{"formula": "CH3CH2O adsorbed on Ru(0001) precovered with 3.1 Me-amd per nm²", "case": "1.59 nm² cell, Me-amd: N,N'-dimethylacetamidinate", "xc": "optB88-vdW//rev-vdW-DF2", "remark": "the same calculation in rev-vdW-DF2 missed its lab check on clean surfaces", "energy of formation from CH4(g), H2O(g) and H2(g) [eV]": 1.39}
{"formula": "Rh(CH2CHCHCH2)Cp adsorbed on Rh(211) precovered with 7.9 O per nm²", "case": "1.78 nm² cell", "xc": "r²SCAN+rVV10//rev-vdW-DF2", "remark": "the same calculation in rev-vdW-DF2 missed its lab check on clean surfaces; the slab's lower magnetic state isn't used", "formation energy (against Rh(CH2CHCHCH2)Cp(g)) [eV]": -2.33, "ΔE_ads relative to the clean surface (positive = weaker adsorption) [eV]": 2.05}
{"formula": "I-covered (5.1 atoms/nm²), Co/Si-terminated CoSi(100) surface with one H adatom added", "case": "1.17 nm² cell", "xc": "RPBE//rev-vdW-DF2", "remark": "the same calculation in rev-vdW-DF2 missed its lab check on clean surfaces; the search may have missed a lower arrangement of the layer", "formation energy relative to H2(g) [eV]": 0.00, "ΔE_ads relative to the clean surface (positive = weaker adsorption) [eV]": 0.12}
{"formula": "In on Hf's site near the interface of amorphous HfO2 on amorphous In3GaZn2O8", "case": "5.6 Å into the amorphous HfO2 from interface 2, at a site bonded to 6 O, Fermi level at the VBM of amorphous In3GaZn2O8, against tetragonal In and hcp Hf", "xc": "r2SCAN", "remark": "one site in one model; not checked against measurements", "defect formation energy in charge state +1 [eV]": 6.96, "defect formation energy in charge state 0 [eV]": 7.42, "defect formation energy in charge state -1 [eV]": 7.77}
{"formula": "adsorbed H atom on the Si-terminated NbSi2(10-12) surface precovered with 11.7 O atoms/nm²", "case": "1.53 nm² cell", "xc": "RPBE//rev-vdW-DF2", "remark": "the same calculation in rev-vdW-DF2 missed its lab check on clean surfaces; the surface itself rearranges; the layer has a lower arrangement that the search missed; may include a further rebuilding of the surface", "formation energy relative to H2(g) [eV]": -0.04, "ΔE_ads relative to the clean surface (positive = weaker adsorption) [eV]": 0.28}
{"formula": "an O vacancy near the interface of SiO2 on Si(111)", "case": "2.4 Å into the amorphous SiO2 from interface 1, at a site bonded to 2 Si, Fermi level at the VBM of Si, against O2 molecules", "xc": "r2SCAN", "remark": "one site in one model; not checked against measurements", "defect formation energy in charge state 0 [eV]": 5.49}
{"formula": "HCO adsorbed on Al-terminated D023-ZrAl3(110)", "xc": "RPBE//rev-vdW-DF2", "remark": "the same calculation in rev-vdW-DF2 missed its lab check", "energy of formation from CH4(g), H2O(g) and H2(g) [eV]": 1.86}
{"formula": "oxygen interstitial close to the amorphous ZrO2/amorphous Al2O3 interface", "case": "2.7 Å into the amorphous ZrO2 from interface 1, bonded to 1 Al + 1 O at charge +2, bonded to 3 Al at charge -2, Fermi level at the VBM of amorphous ZrO2, against O2 molecules", "xc": "HISS", "remark": "one site in one model; includes a wider rearrangement of the stack; not converged with the cell's size; its depth differs with its charge; not checked against measurements", "defect formation energy in charge state -1 [eV]": 3.70, "defect formation energy in charge state -2 [eV]": 5.47}
{"formula": "Cl at an interstitial site in amorphous In-Ga oxide (In:Ga = 1:2 at. ratio)", "case": "at a site where it rests at charge -1 as a chloride ion, with Cl bonded to In at 2.56 Å, In at 2.56 Å, In at 2.73 Å, Fermi level at the conduction band minimum, against ½Cl2", "xc": "HSE06 (relaxed in HSE06)", "remark": "a learned potential made the glass; not checked against measurements; one site in one model; includes a lasting rearrangement of the glass", "formation energy in charge state -1 [eV]": -0.52}
{"formula": "CHC(O)CHC(CH)O* on Ir(100)", "xc": "RPBE//rev-vdW-DF2", "remark": "the same calculation in rev-vdW-DF2 missed its lab check", "energy of formation from CH4(g), H2O(g) and H2(g) [eV]": 7.38}
{"formula": "B on Si's site near the interface of SiO2 on Si0.75Ge0.25(001) strained to Si", "case": "1.1 Å into the amorphous SiO2 from interface 1, at a site bonded to 4 O, Fermi level at the VBM of Si0.75Ge0.25, against α-rhombohedral B and Si", "xc": "HSE06", "remark": "one site in one model; not checked against measurements", "defect formation energy in charge state -1 [eV]": 2.50}
{"formula": "SiH3SiH2 adsorbed on silicon-terminated CoSi2(111) with a precoverage of 2.7 cyclopentadienyl per nm²", "case": "1.49 nm² cell", "xc": "rev-vdW-DF2", "remark": "this method missed its lab check on clean surfaces; the layer rearranges into a higher form than its reference, and a lower one may exist; the search may have missed a lower arrangement of the layer", "formation energy ΔEf with respect to gaseous SiH4 and H2 [eV]": -0.46}